Ta on Hf's site next to interstitial N in monoclinic HfO2 [P21/c] (in its lowest form at each charge) was studied in HSE06 (remark: the pair may not be bound; the supercell may bias an open shell's anisotropy; not checked against measurements), where its ΔE^f (q = +3, E_F = E_v, hydrostatic, ΔV/V_0 = -1.5%) equals 14 meV, its ΔE^f (q = +3, E_F = E_v, hydrostatic, ΔV/V_0 = +1.5%) equals -60 meV, its formation enthalpy change of the defect in charge state +3 with -2% equibiaxial strain in the (001) plane, Fermi energy at the valence-band edge equals -66 meV, its formation enthalpy change of the defect in charge state +3 with +2% equibiaxial strain in the (001) plane, Fermi energy at the valence-band edge equals -90 meV, its change in defect formation energy at -1% strain under uniaxial stress along [100], charge state +3, Fermi level at the VBM equals -68 meV and its change in defect formation energy at +1% strain under uniaxial stress along [100], charge state +3, Fermi level at the VBM equals 61 meV. The reaction Fe(CO)5 → Fe(CO)4* + CO (neutral ligand's displacement) on beta-Si3N4 (0001) surface, 6.0 NH2/nm² + 6.0 NH/nm² (in-plane supercell area 1.50 nm²) was studied in transition-state theory on rev-vdW-DF2//r²SCAN+rVV10 (remark: not checked against measurements), where its base-10 logarithm of the per-site rate (s⁻¹, per free site) of barrier crossing from the gas at 1 Torr and 100 °C equals -14.8, its base-10 logarithm of the per-site rate (s⁻¹, per free site) of barrier crossing from the gas at 1 Torr and 200 °C equals -11.4, its base-10 logarithm of the per-site rate (s⁻¹, per free site) of barrier crossing from the gas at 1 Torr and 300 °C equals -9.1, its base-10 logarithm of the per-site rate (s⁻¹, per free site) of barrier crossing from the gas at 1 Torr and 400 °C equals -7.5, its lg(k/s⁻¹), adsorbed state → TS, at 100 °C equals -6.8 and its lg(k/s⁻¹), adsorbed state → TS, at 200 °C equals -2.5. missing O atom near the interface of a Si2N2O film on Si(001) (distance to interface 1 = 1.9 Å, in a-Si2N2O, Si coordination number 2) was studied in HSE06 (remark: one site in one model), where its M_tot (spin) for charge state 0 equals 0.00 μB and its d(Si–Si), shortest across the vacancy in the 0 charge state equals 2.36 Å. Pca2₁ Hf0.25Zr0.75O2 with 12.5% Sc on cation sites, compensated by vacancies on 3.12% of O sites (stress-free boundary conditions, one quasirandom Zr21Hf7Sc4O62 simulation cell, whole-cell polarization switching that swaps polar and spacer layers) was studied in r2SCAN (remark: not checked against measurements), where its polarization switching barrier equals 30.6 meV per formula unit, its end-point energy difference of the switching path (final minus initial) at fixed dopant arrangement equals 25.1 meV per formula unit and its P_sp (half the switching charge along c) equals 38.3 μC/cm2. The Ca-H pair (Ca_Y–H_i) in C-type Y2O3 (charge -1, spin 1/2, on the Y site with 6 O at a mean 2.28 Å, about C1 symmetry, nucleus: Y with 6 O at 2.24 to 2.33 Å and 1 H at 2.32 Å, 2.32 Å from the atom with the most spin) was studied in r²SCAN on HSE06 geometries (remark: this charge is never the stable one), where its site spin magnetisation (Voronoi-cell integration) equals -0.005 electrons. An O atom (bonded to 3 In and 1 Zn; 2.95 Å from the defect) at an O vacancy holding two H (charge +2; as one H on metal and a hydroxyl; the missing O was bonded to 2 In and 2 Zn; nearest metals Zn at 1.8 Å, In at 2.4 Å, In at 2.4 Å, Zn at 2.8 Å and Zn at 3.6 Å) in a-InZnO (In:Zn = 1:5) was studied in r2SCAN (remark: such values missed their lab check; a learned potential made the glass), where its electric quadrupole coupling constant C_Q of the O-17 nucleus equals 2.41 MHz and its electric-field-gradient (EFG) asymmetry η equals 0.87. The Zr-Li pair (Zr_Si–Li_i) in alpha-quartz SiO2 [P3221] (charge 0, spin 1/2, about C2 symmetry, nucleus: O with 2 Si at 1.60 to 1.62 Å, 3.86 Å from the atom with the most spin, mean of 2 alike) was studied in PBEsol on HSE06 geometries, where its isotropic ¹⁷O hyperfine constant A_iso equals -5.58 MHz, its A_dip(¹⁷O) (A∥ = A_iso + 2A_dip) equals -0.20 MHz, its ¹⁷O NQCC equals -4.80 MHz and its site spin magnetisation (Voronoi-cell integration) equals 0.003 electrons. A surface W atom (bonded to H and 10 W, and to Ta of the adsorbate; 0.1 Å above the adsorbate-free surface's top heavy atom) beside intact adsorbed Ta(NMe2)5 on clean W(110) (at a coverage of 0.88/nm²) was studied in r²SCAN+rVV10 (remark: partly dissociated, with a bond stretched by over 18%; at best metastable, as a reacted form is lower), where its length of the W–H bond equals 2.07 Å, its shortest W-W bond distance equals 2.70 Å, its longest W-W bond distance equals 3.19 Å and its length of the W-Ta bond to the adsorbed species equals 3.51 Å. an O vacancy near the interface of monoclinic ZrO2(001) on amorphous SiO2 (1.9 Å into the amorphous SiO2 from interface 2, at a site bonded to 2 Si) was studied in HISS (remark: one site in one model; shallow levels aren't counted), where its lowest-energy charge state with the Fermi level at the valence-band maximum of monoclinic ZrO2 equals 2 e and its lowest-energy charge state with E_F at the CBM of monoclinic ZrO2 equals 0.00 e. Within HSE06, the Sn-vacancy pair (Sn_In–V_P) in zincblende InP (charge-state-specific ground-state geometry) is found to have a ΔE^f (q = +2, E_F = E_v, hydrostatic, ΔV/V_0 = -1.5%) of 41 meV, a ΔE^f (q = +2, E_F = E_v, hydrostatic, ΔV/V_0 = +1.5%) of -56 meV, a change in defect formation energy at -2% biaxial strain in the (001) plane, most favorable orientation, charge state +2, Fermi level at the VBM of 162 meV, a change in defect formation energy at +2% biaxial strain in the (001) plane, most favorable orientation, charge state +2, Fermi level at the VBM of 155 meV, a ΔE_form (-1% strain, uniaxial stress ∥ [110], q = +2, E_F at VBM, most stable orientation) of 110 meV and a ΔE_form (+1% strain, uniaxial stress ∥ [110], q = +2, E_F at VBM, most stable orientation) of 44 meV. Within LAK on r²SCAN geometries, an In atom (neighbours O at 2.08, 2.10, 2.26, 2.30 and 2.61 Å; H at 1.83 Å; nearest metal In at 3.44 Å; 1.83 Å from the defect) at interstitial H (charge -1; as H on metal; nearest metals In at 1.8 Å, In at 1.9 Å, Zn at 3.0 Å, In at 3.2 Å and Ga at 3.2 Å) in a-InGaZnO (In:Ga:Zn = 3:2:1) (remark: such values missed their lab check, which had only other elements; a learned potential made the glass; usually not the lowest form at this charge; includes a lasting rearrangement of the glass) is found to have a quadrupole coupling constant C_Q of ¹¹⁵In of 197 MHz and an electric-field-gradient (EFG) asymmetry η of 0.45. polar orthorhombic (Pca21) Hf0.5Zr0.5O2 with Y on 3.12% of the cation sites and P on 3.12% of the cation sites (stress-free, one quasi-random Hf15Zr15YPO64 cell, uniform polarization reversal with oxygen crossing the cation planes, through Pbcm) was studied in LDA (remark: not checked against measurements), where its polarization switching barrier equals 153.2 meV per formula unit, its end-point energy difference of the switching path (final minus initial) at fixed dopant arrangement equals 4.9 meV per formula unit and its P_sp (half the switching charge along c) equals 73.5 μC/cm2.